DFT (PBE) gives hafnium oxide (010) [Pca21] (slab thickness = 10.0 Å) a valence band maximum below the vacuum level of 7.07 eV.